Computed values

MS0 gives V$_{Nb}^{×}$ in Al$_2$NbTi$_5$C$_4$ (space group P3m1, no. 156) (supercell size: 48 atoms, reference: pure elements) (remark: doubtful: it includes the strain energy of another functional's geometry) an energy of formation of 4.73 eV. DFT (PBEsol) predicts that Al$_{Ge}^{×}$ in Al$_3$PtY$_3$Ge$_2$ (space group P$\bar{6}$2m, no. 189) (supercell size: 27 atoms, reference: pure elements) has an energy of formation of 0.81 eV. DFT (r2SCAN) predicts that a neutral F interstitial in BaOsFeO6 (space group P312) (27-atom cell, from the pure elements) (remark: doubtful: the cells may be in different spin or electronic states, so their differences needn't come from the stated change) has an energy of formation of -2.37 eV. r2SCAN+rVV10 gives Hf$_{Zn}^{×}$ (site 3 of 4) in Zn$_8$NbZr$_2$Hf (space group Cm, no. 8) (supercell size: 36 atoms, reference: pure elements) an energy of formation of 0.88 eV. DFT (PBEsol) gives As$_{Ir}^{×}$ (site 2 of 3) in CuIr$_4$La$_2$As$_3$ (space group P$\bar{4}$m2, no. 115) (supercell size: 40 atoms, reference: pure elements) an energy of formation of 1.34 eV. MACE-MPA-0 (machine-learned potential) gives V$_{In}^{×}$ (site 4 of 5) in In$_5$AgNi$_2$Pd$_2$ (space group P3m1, no. 156) (supercell size: 30 atoms, reference: pure elements) an energy of formation of 1.53 eV. DFT (PBEsol) gives a neutral As vacancy (site 4 of 6) in In6GaNAs6 (space group P1) (42-atom cell, from the pure elements) (remark: doubtful) an energy of formation of 1.98 eV. r2SCAN+rVV10 predicts that O$_{i}^{×}$ in wolframite-type iron vanadate (supercell size: 24 atoms, reference: pure elements) (remark: not the ground state; doubtful: it includes the strain energy of another functional's geometry) has an energy of formation of 2.35 eV. hybrid DFT (HSE06) predicts that He$_{i}^{×}$ in Al$_2$WTi$_3$ (space group P4/mmm, no. 123) (supercell size: 24 atoms, reference: pure elements) (remark: doubtful: it includes the strain energy of another functional's geometry) has an energy of formation of 3.67 eV. DFT (r2SCAN) predicts that V$_{Cl}^{×}$ (site 3 of 3) in FeCuCl$_3$Br (space group P1, no. 1) (supercell size: 24 atoms, reference: pure elements) (remark: doubtful: it includes the strain energy of another functional's geometry) has an energy of formation of 2.26 eV. DFT (LDA) predicts that V$_{Bi}^{×}$ (site 2 of 3) in Bi$_5$Cu$_2$O$_{12}$ (space group C2/m, no. 12) (supercell size: 38 atoms, reference: pure elements) (remark: doubtful: it includes the strain energy of another functional's geometry) has an energy of formation of 5.29 eV. MACE-MPA-0 (machine-learned potential) gives H$_{i}^{×}$ in Cu$_4$PdPt$_4$ (space group I4/mmm, no. 139) (supercell size: 27 atoms, reference: pure elements) an energy of formation of 0.32 eV.